DFT results

6-layer stack of BN in Ab Bc Ab Bc Ab Bc stacking, stacking listed bottom to top, anions in uppercase by rev-vdW-DF2 with spin-orbit coupling (remark: not checked against measurements) => valence band maximum relative to the vacuum above (at K) -5.904 eV, share of the valence band maximum on layer 1 from the bottom 98 %, share of the valence band maximum on layer 2 from the bottom 0.00 %, share of the valence band maximum on layer 3 from the bottom 2 %, share of the valence band maximum on layer 4 from the bottom 0.00 %, share of the valence band maximum on layer 5 from the bottom 0.00 %
amorphous In-Ga-Zn-O (In:Ga:Zn = 4:2:3), O atom (neighbours Ga at 1.82 Å (which has 4 O), Zn at 1.95 Å (4 O), In at 2.23 Å (5 O)), pristine structure from quench run 2 by LAK ΔSCF on r2SCAN geometries (remark: not checked against measurements; a learned potential made the glass) => core-level O 1s binding-energy shift (relative to its element's mean in the defect-free film) -0.02 eV
wurtzite ZnO with 66.7% Mg on the cation sublattice, stress-free, single Mg<sub>32</sub>Zn<sub>16</sub>O<sub>48</sub> special quasirandom structure, collective polarization reversal through the hexagonal-BN-like intermediate by HSE06 on r2SCAN+rVV10 geometries (remark: not checked against measurements; the path passes a structure below both polar states) => switching barrier 27.5 meV per formula unit
amorphous In-Ga-Zn oxide (In:Ga:Zn = 3:1:2), In atom (bonded to 6 O at 2.10 to 2.36 Å), defect-free, quenched sample 6 by r2SCAN with semicore states (remark: such values missed their lab check, which had only other elements; a learned potential made the glass) => quadrupole coupling C_Q of ¹¹⁵In -112 MHz
ZrO<sub>2</sub>:Sr,Mo (3.12 and 3.12 cat%, respectively) in the monoclinic P21/c phase, σ = 0, single SQS configuration, Zr<sub>30</sub>SrMoO<sub>64</sub> by PBEsol (remark: not checked against measurements) => calculated band gap (counting any defect levels) 1.78 eV
O-for-Se substitution in a freestanding 2H-phase WSe<sub>2</sub> monolayer by r2SCAN+rVV10 (remark: not checked against measurements) => formation energy when neutral (from O2 gas and solid Se) -1.76 eV
Cu(acac)2 adsorbed on Al-terminated θ-CuAl2(001), acac: acetylacetonate by rev-vdW-DF2 (remark: a bond is so stretched that an adsorbate may be little more than its pieces) => Cu-O bond length within the adsorbate 1.97 Å
clean TiN(100) vs. amorphous Si<sub>3</sub>N<sub>4</sub> (4.3 NH<sub>2</sub>/nm², 4.3 NH/nm²), initial uptake of tricarbonyl(trimethylenemethane)ruthenium after the inhibitor thiophene (100 Pa; a layer with a one-molecule gap in each cell wherever it stays), partial pressure of the precursor: 10 Pa by transition-state theory on r2SCAN+rVV10 (no better than guessing on published processes) (remark: this method missed its lab check on sticking probabilities; first steps on ideal surfaces, not a film's selectivity; one patch of a glass that a learned potential made; the limits are for a further step that takes 1 s or no time; the slab has a lower form; this approach missed its lab check on selectivity) => lower limit of log10 of the uptake rate on TiN(100) over that on Si3N4 (150 °C) 9.4, lower limit of log10 of the uptake rate on TiN(100) over that on Si3N4 (250 °C) 5.3, lower limit of log10 of the uptake rate on TiN(100) over that on Si3N4 (350 °C) -4.0, upper limit of log10 of the uptake rate on TiN(100) over that on Si3N4 (150 °C) 13.4, upper limit of log10 of the uptake rate on TiN(100) over that on Si3N4 (250 °C) 13.8, upper limit of log10 of the uptake rate on TiN(100) over that on Si3N4 (350 °C) 8.4
the gas-phase protolysis Ti(CH3)Cl3 + HCl → TiCl4 + CH4 by r2SCAN-D4//ωB97X-D3(BJ) (remark: the same calculation in ωB97M-V missed its lab check on transition metals' reaction enthalpies) => reaction enthalpy at 298 K -167.7 kJ/mol
amorphous In-Zn-O with In:Zn = 1:2, O atom (bonded to 3 In and 1 Zn at 2.04 to 2.21 Å), pristine structure from quench run 1 by HSE06 on r2SCAN geometries (remark: such values missed their lab check; a learned potential made the glass) => quadrupole coupling C_Q of ¹⁷O 2.41 MHz
gaseous MnMe(CO)3⁻, doublet, anion of: tricarbonyl(methyl)manganese by ωB97X-D3(BJ) => lowest Hirshfeld spin population on one carbonyl ligand -0.05, highest Hirshfeld spin population on one carbonyl ligand 0.06
gas-phase reaction TaF5(OMe2) → TaF5 + Me2O by a collision-limit estimate on r2SCAN-D4//PBE0-D3(BJ) (remark: not checked against measurements) => log10 of an upper bound on the high-pressure rate constant in s⁻¹ (200 °C) 6.6, log10 of an upper bound on the high-pressure rate constant in s⁻¹ (300 °C) 8.5, log10 of an upper bound on the high-pressure rate constant in s⁻¹ (400 °C) 9.8
otherwise H-covered Si(001)-2×1, with one Ge atom just under the site, reaction SiH2Cl2(g) → SiH2Cl* + Cl* (dissociative adsorption) at the two atoms of one dimer (bare Si and bare Si), 2.36 nm² cell by r2SCAN+rVV10 => length of the new Si-Si bond in the product 2.33 Å, length of the new Cl-Si bond in the product 2.09 Å
amorphous SiO2 with 4.1 OH per nm², reaction [C2H3O2]* + HfCp(NMe2)3 → NMe2* + [C2H3O2]Hf(C5H5)(NMe2)2 (HfCp(NMe2)3 = (cyclopentadienyl)tris(dimethylamido)hafnium) at a full inhibitor layer of acetic acid (bound by AcOH + OH* → C2H3O2* + H2O; 3.4 per nm²), less one molecule per cell,, 1.45 nm² cell by HSE06-D3(BJ)//r2SCAN+rVV10 (remark: not checked against measurements; an unconfirmed saddle; one patch of a glass that a learned potential made; the slab has a lower form) => transition-state energy (relative to the separated reactants) 0.19 eV, activation barrier (from the adsorbed state) 1.16 eV
NH<sub>3</sub>* → NH<sub>2</sub>* + H* on EtCp-precovered Ru(0001) (1.9 EtCp/nm²), 1.59 nm² of surface per periodic cell by harmonic transition-state theory on RPBE//rev-vdW-DF2 => log10 of the forward rate constant in s⁻¹ (200 °C) 2.3, log10 of the forward rate constant in s⁻¹ (300 °C) 4.2, log10 of the forward rate constant in s⁻¹ (400 °C) 5.5, log10 of the backward rate constant in s⁻¹ (300 °C, per site at unit coverages) 2.2, log10 of the reaction probability per collision from the gas (300 °C, if the layer doesn't block it) -10.8
reaction Mo(PhEt)2* → Mo(cyclo[C(CHCH3)CHCHCHCHCH])(PhEt)* + H* on Mo(321), PhEt: ethylbenzene by rev-vdW-DF2 (remark: this method puts whole depositions too far uphill; close to its periodic image, so may depend on the cell's size) => reaction energy (each species adsorbed separately) -0.76 eV